First-principles data

CsO$_4$Rb$_2$Tc (space group I-4)
functional: GGA-PBEsol
C33: 23.08 GPa
C44: 10.89 GPa
Poisson's ratio (Hill): 0.344
v$_L$ (polycrystal): 3.022 km/s
aggregate shear-wave velocity V$_S$: 1.476 km/s
Debye temperature derived from elastic moduli: 176.2 K

Ba2Li (space group I4/mcm)
functional: GGA-PBEsol
C33: 13.35 GPa
C44: 6.13 GPa
isotropically averaged Drude plasma energy: 2.241 eV
bare in-plane plasma frequency ω$_p$,ab: 2.291 eV
intraband plasma frequency ω$_p$ (E ∥ c): 2.137 eV
(ρλ)_avg over directions: 25.54 10⁻¹⁶ Ω m²

BaCaOS (space group P6$_3$mc)
functional: GGA-PBEsol
C33: 65.41 GPa
C44: 24.22 GPa
Poisson's ratio (Hill): 0.340
v$_L$ (polycrystal): 4.571 km/s
aggregate shear-wave velocity V$_S$: 2.253 km/s
Debye temperature derived from elastic moduli: 257.1 K

C$_2$Mo$_4$PZn (space group P-6m2)
functional: GGA-PBEsol
C33: 323.5 GPa
C44: 132.7 GPa
Poisson's ratio (Hill): 0.278
v$_L$ (polycrystal): 6.597 km/s
aggregate shear-wave velocity V$_S$: 3.661 km/s
Debye temperature derived from elastic moduli: 520.8 K

AsCd$_2$I (space group I-42d)
functional: GGA-PBEsol
C33: 47.33 GPa
C44: 14.12 GPa
Poisson's ratio (Hill): 0.360
v$_L$ (polycrystal): 2.962 km/s
aggregate shear-wave velocity V$_S$: 1.384 km/s
Debye temperature derived from elastic moduli: 144.8 K

Na2LiNbS4 (space group P-42m)
functional: GGA-PBEsol
C33: 25.31 GPa
C44: 2.13 GPa
Poisson's ratio (Hill): 0.301
v$_L$ (polycrystal): 3.118 km/s
aggregate shear-wave velocity V$_S$: 1.662 km/s
Debye temperature derived from elastic moduli: 168.2 K

BaPdP (space group P63/mmc)
functional: GGA-PBEsol
C33: 108.4 GPa
C44: 29.17 GPa
isotropically averaged Drude plasma energy: 4.501 eV
bare in-plane plasma frequency ω$_p$,ab: 5.420 eV
intraband plasma frequency ω$_p$ (E ∥ c): 1.426 eV
(ρλ)_avg over directions: 15.63 10⁻¹⁶ Ω m²

MoN$_3$W$_2$ (space group R32)
functional: HSE
C33: 785.6 GPa
C44: 138.4 GPa
Poisson's ratio (Hill): 0.298
v$_L$ (polycrystal): 6.917 km/s
aggregate shear-wave velocity V$_S$: 3.709 km/s
Debye temperature derived from elastic moduli: 573.0 K

RuSi$_2$V$_5$ (space group P-4m2)
functional: GGA-PBEsol
C33: 469.2 GPa
C44: 126.9 GPa
Poisson's ratio (Hill): 0.251
v$_L$ (polycrystal): 7.790 km/s
aggregate shear-wave velocity V$_S$: 4.491 km/s
Debye temperature derived from elastic moduli: 639.7 K

Nb$_2$Os (space group P-3m1)
functional: HSE
C33: 408.8 GPa
C44: 151.2 GPa
Poisson's ratio (Hill): 0.295
v$_L$ (polycrystal): 5.819 km/s
aggregate shear-wave velocity V$_S$: 3.139 km/s
Debye temperature derived from elastic moduli: 411.8 K

Ga$_4$InPSb$_4$ (space group I-4)
functional: GGA-PBEsol
C33: 85.03 GPa
C44: 39.55 GPa
Poisson's ratio (Hill): 0.258
empirical Vickers hardness estimate: 4.752 GPa
v$_L$ (polycrystal): 4.191 km/s
aggregate shear-wave velocity V$_S$: 2.394 km/s

NbSi$_2$Ta$_2$Zr (space group I4mm)
functional: HSE
C33: 382.7 GPa
C44: 83.08 GPa
Poisson's ratio (Hill): 0.296

Ba$_3$S$_9$Sc$_2$Zr (space group P-3m1)
functional: GGA-PBEsol
C33: 92.35 GPa
C44: 43.25 GPa
maximum phonon frequency at Γ (simulation cell): 423.8 cm-1
Poisson's ratio (Hill): 0.314
v$_L$ (polycrystal): 5.145 km/s
aggregate shear-wave velocity V$_S$: 2.678 km/s

TaRhPt (space group P63/mmc)
functional: GGA-PBEsol
C33: 465.6 GPa
C44: 48.64 GPa
isotropically averaged Drude plasma energy: 3.002 eV
bare in-plane plasma frequency ω$_p$,ab: 2.962 eV
intraband plasma frequency ω$_p$ (E ∥ c): 3.081 eV
(ρλ)_avg over directions: 26.32 10⁻¹⁶ Ω m²

ordered Hf$_{0.5}$Ti$_{1.5}$Ge (space group I4mm)
functional: GGA-PBEsol
C33: 290.7 GPa
C44: 81.31 GPa
Poisson's ratio (Hill): 0.300

Ta$_4$Ti$_3$W$_2$ (space group P-3m1)
functional: GGA-PBEsol
C33: 275.5 GPa
C44: 59.48 GPa
Poisson's ratio (Hill): 0.362
v$_L$ (polycrystal): 4.489 km/s
aggregate shear-wave velocity V$_S$: 2.088 km/s
Debye temperature derived from elastic moduli: 274.1 K